Calculated properties

compound  case  theory  remark  ΔE vs. bulk m-phase (P21/c) and free H<sub>2</sub>O at 0 K [meV per cation]  polymorph energy of the bulk from which the slab was cut, measured from the monoclinic (P21/c) bulk [meV per cation]
a free-standing (111) film of 5 cation layers cut from non-polar orthorhombic (Pbcn) Hf0.5Zr0.5O2  indexed on a 4.9 × 5.7 × 5.2 Å cell, Hf and Zr in alternate planes, with 4 H2O taken up on each face per 48 Å² cell  r²SCAN on r²SCAN+rVV10 geometries  not checked against measurements  7.7  107.4